titanium monosulfide [P6̄m2, no. 187] by GGA-PBEsol (remark: doubtful) => D(E) averaged from about 0.2 eV below to about 0.2 eV above E_F 0.201 states/eV per atom
copper tin oxide (CuSn₃O₄) [P4mm, no. 99], pressurized to 1.5 GPa by LDA => D(E) averaged from about 0.2 eV below to about 0.2 eV above E_F 0.213 states/eV per atom
L10 PtZn [P4/mmm], -2.4% biaxial strain in the (001) plane by GGA-PBE => D(E) averaged from about 0.2 eV below to about 0.2 eV above E_F 0.249 states/eV per atom, ⟨v_F⟩ 10.99 10⁵ m/s
La2Hg [P63/mmc], on the lattice of La2In by LAK => D(E) averaged from about 0.2 eV below to about 0.2 eV above E_F 1.234 states/eV per atom
Nb2SeTe3, sheet by r²SCAN => D(E) averaged from about 0.2 eV below to about 0.2 eV above E_F 0.758 states/eV per atom
IrTe2 [P-3m1], -0.75% biaxial strain in the (11-20) plane by PBE+D3(BJ) => D(E) averaged from about 0.2 eV below to about 0.2 eV above E_F 0.563 states/eV per atom, ⟨v_F⟩ 6.119 10⁵ m/s, strain energy per atom 0.913 meV/atom, average in-plane normal stress (+ tensile, − compressive) -0.844 GPa
D019 AlMg₃ by LDA (remark: doubtful) => D(E) averaged from about 0.2 eV below to about 0.2 eV above E_F 0.465 states/eV per atom
nickel monoaluminide [Pm3̄m, no. 221], keeping the PdAl lattice by LAK => D(E) averaged from about 0.2 eV below to about 0.2 eV above E_F 0.522 states/eV per atom, ⟨v_F⟩ 6.390 10⁵ m/s, largest local spin magnetic moment μ_spin 0.000 μ_B
rock-salt titanium nitride by WC => D(E) averaged from about 0.2 eV below to about 0.2 eV above E_F 0.404 states/eV per atom
AsCaITi [Pmm2, no. 25] by GGA-PBEsol => D(E) averaged from about 0.2 eV below to about 0.2 eV above E_F 0.501 states/eV per atom, ⟨v_F⟩ 1.557 10⁵ m/s, DOS spin polarization near E_F 91.66 %, largest local spin magnetic moment μ_spin 1.206 μ_B
WMoN2 [Pmm2] by LDA (VWN) => D(E) averaged from about 0.2 eV below to about 0.2 eV above E_F 0.507 states/eV per atom, ⟨v_F⟩ 5.620 10⁵ m/s
α-Zr [P63/mmc], +1.5% biaxial strain in the (10-10) plane by r²SCAN => D(E) averaged from about 0.2 eV below to about 0.2 eV above E_F 0.878 states/eV per atom, average in-plane normal stress (+ tensile, − compressive) 2.588 GPa
lithium iron cobalt phosphide (Li₂FeCoP₂) [P4̄m2, no. 115] by GGA-PBE (remark: doubtful: the average over energy may be far from the value at the Fermi level itself, and can even change the other way) => D(E) averaged from about 0.2 eV below to about 0.2 eV above E_F 0.236 states/eV per atom
PtNi₃ intermetallic [C2/m, no. 12], uniaxial strain ∥ [010]: -1% by GGA-PBE => D(E) averaged from about 0.2 eV below to about 0.2 eV above E_F 1.655 states/eV per atom, DOS spin polarization near E_F -68.28 %, largest local spin magnetic moment μ_spin 0.702 μ_B, strain energy per atom 0.891 meV/atom, applied uniaxial stress (σ > 0 for tension) -2.295 GPa
TaW intermetallic [Cmmm, no. 65] by MS2 => D(E) averaged from about 0.2 eV below to about 0.2 eV above E_F 0.714 states/eV per atom, ⟨v_F⟩ 6.641 10⁵ m/s
hafnium palladium silicide (HfPdSi₄) [Amm2, no. 38], pressurized to 4 GPa by GGA-PBE => D(E) averaged from about 0.2 eV below to about 0.2 eV above E_F 0.487 states/eV per atom
TiVSi2 [Immm] by vdW-DF-cx => D(E) averaged from about 0.2 eV below to about 0.2 eV above E_F 0.630 states/eV per atom, ⟨v_F⟩ 4.142 10⁵ m/s
cesium gold bismuth iodide (Cs₂AuBiI₆) [P4/mmm, no. 123] by GGA-PBE (remark: doubtful) => D(E) averaged from about 0.2 eV below to about 0.2 eV above E_F 0.199 states/eV per atom
GdPt₃ intermetallic [Pm3̄m, no. 221] by PBEsol+U => D(E) averaged from about 0.2 eV below to about 0.2 eV above E_F 0.668 states/eV per atom, ⟨v_F⟩ 4.135 10⁵ m/s, DOS spin polarization near E_F -2.24 %, largest local spin magnetic moment μ_spin 7.007 μ_B
beta′-AgZn [Pm-3m] by GGA-PBEsol => D(E) averaged from about 0.2 eV below to about 0.2 eV above E_F 0.254 states/eV per atom, ⟨v_F⟩ 13.89 10⁵ m/s
strontium hafnium ruthenium oxide (Sr₂HfRuO₆) [C2/m, no. 12], -0.5% biaxial strain parallel to (100) by GGA-PBEsol => D(E) averaged from about 0.2 eV below to about 0.2 eV above E_F 0.266 states/eV per atom, DOS spin polarization near E_F -91.83 %, largest local spin magnetic moment μ_spin 1.380 μ_B, strain energy per atom 0.966 meV/atom, average in-plane normal stress (+ tensile, − compressive) -2.179 GPa
TiNbRu₂ intermetallic [P4/mmm, no. 123] by AM05 => D(E) averaged from about 0.2 eV below to about 0.2 eV above E_F 0.738 states/eV per atom, ⟨v_F⟩ 3.585 10⁵ m/s
gamma-TiH [P42/mmc], +3% biaxial strain in the (001) plane, other dimensions held by GGA-PBE => D(E) averaged from about 0.2 eV below to about 0.2 eV above E_F 0.629 states/eV per atom, ⟨v_F⟩ 2.356 10⁵ m/s, strain energy per atom 13.97 meV/atom, average in-plane normal stress (+ tensile, − compressive) 7.228 GPa
rhenium tetraboride [Immm, no. 71], +2.25% biaxial strain parallel to (010) by optB88-vdW => D(E) averaged from about 0.2 eV below to about 0.2 eV above E_F 0.224 states/eV per atom